Computed values

Q: What does DFT-PBEsol give for the (001) Ir₂PtGe₄ surface (No. 12) (5.6 Å film)?
A: The work function Φ is 4.61 eV.

Q: What does r2SCAN+SOC give for the (100) Au₂Ag₃In₂ surface (No. 12) (9.6 Å film)?
A: The work function Φ is 4.20 eV.